Q: What does r2SCAN give for Na3Hg2IrO6 (C2/m)?
A: The states at the Fermi level is 0.044 per eV per atom.

Task: estimate the r²SCAN+rVV10 result for ThAsTe (P4/nmm).
Answer: wavelength (dip in reflectance) 720 nm and reflectance (dip in reflectance) 27 %

Task: estimate the r²SCAN+rVV10 shifted to the HSE06 gap result for FeTa2S6 (Cm).
Answer: calculated onset above band gap 0.28 eV, onset of direct absorption at 10 per μm 2.39 eV, direct absorption at 589 nm 0.32 per μm and efficiency of an ideal solar cell 0.5 μm thick by direct absorption 16.5 %

Q: What does r2SCAN give for ilmenite-type CuVO3 (R-3)?
A: The shear modulus is 37.9 GPa, the Young's modulus is 106 GPa, the Poisson ratio is 0.40, the density is 5.47 g/cm³, the hydrostatic bulk modulus is 163 GPa and the universal anisotropy index is 5.5.

Task: estimate the r2SCAN result for LiYSiO4 (Pnma).
Answer: mean electron effective mass 0.61 electron masses

Task: estimate the r²SCAN+rVV10 shifted to the HSE06 gap result for C16H14CdN6 (P2_1/c).
Answer: refractive index at long wavelengths 1.81, electronic permittivity 3.29, refractive index at 589 nm 1.87, birefringence at long wavelengths 0.125, birefringence at 589 nm 0.151 and Abbe number 17

Task: estimate the r²SCAN+rVV10 result for BaMnSe3 (C2/c).
Answer: mean Bader basin volume (Ba) 27.0 Å³, mean Bader basin volume (Mn) 10.1 Å³ and mean Bader basin volume (Se) 29.6 Å³

Q: What does r2SCAN give for full-Heusler Ru2MnGe?
A: The elastic constant (C11) is 379 GPa, the elastic constant (C12) is 166 GPa and the elastic constant (C44) is 143 GPa.